DFT results

When a perovskite BaTiO3/CaTiO3 (111) superlattice (1 and 1 cation planes in turn, stress-free) is calculated with GGA-PBEsol (remark: not checked against measurements), the energy of formation from the perovskites, 0.5 BaTiO3 + 0.5 CaTiO3 is 197.0 meV per formula unit.